[r2SCAN meta-GGA] Mg₂FeNi₅B₂ [P4/mbm]: field gradient Vzz (Mg) = -0.48 ×10²¹ V/m², field gradient's asymmetry (Mg) = 0.28, quadrupole coupling size (Mg) = 2.32 MHz, highest NQR line (Mg) = 0.687 MHz, field gradient Vzz (Fe) = 5.55 ×10²¹ V/m², field gradient's asymmetry (Fe) = 0.00
[r2SCAN meta-GGA] Ba₈Sr [Cmcm]: formation energy = -0.07 eV per atom
[r2SCAN meta-GGA] PtCu3Zn6 [P21/m]: mean Bader basin volume (Pt) = 18.9 Å³, mean Bader basin volume (Cu) = 12.9 Å³, mean Bader basin volume (Zn) = 12.4 Å³
[r2SCAN meta-GGA] MgIr₂Al [P4/mmm]: colour CIELAB (L*) = 73, colour CIELAB (a*) = -2, colour CIELAB (b*) = -1, colour CIELAB (C*) = 3
[r²SCAN+rVV10] C20H24CuN2O4 [P-1]: magnetisation = 0.027 T
[HSE06 hybrid DFT] Yb2Te4SO14 [P-1]: theoretical band gap = 3.81 eV
[HSE06 hybrid DFT] Cs₂AgF₄ [Cmce]: sizes of the largest moments within atomic spheres (Ag) = 0.61 μB
[r2SCAN meta-GGA] Pd₂PtAl [I4/mcm]: interband ε2 (0.5 eV) = 67, interband ε2 (0.75 eV) = 40, interband ε2 (1 eV) = 26, interband ε2 (1.25 eV) = 24, interband ε2 (1.5 eV) = 27, interband ε2 (2 eV) = 27
[r2SCAN meta-GGA] GdSb2O4I [P4/mmm]: electron density of states mass = 0.23 m_e, effective density of conduction states at 300 K = 2.8e+18 per cm³, distance to the next conduction band of its spin = 1.59 eV, hole mass = 0.70 m_e, hole density of states mass = 3.0 m_e, effective density of valence states at 300 K = 1.3e+20 per cm³
[HSE06 hybrid DFT] Tl₅Br₂F₃ [C2/m]: theoretical least direct gap = 3.17 eV, theoretical band gap with spin-orbit coupling = 2.90 eV, theoretical least direct gap with spin-orbit coupling = 2.98 eV
[r2SCAN meta-GGA] La₃Y₂TaN₆ [C2/m]: resistivity times mean free path along worst axis = 20.4 ×10⁻¹⁶ Ω m²
[r²SCAN+rVV10] (NO2)RhF6 [P2/m]: electron effective mass = 21.00 electron masses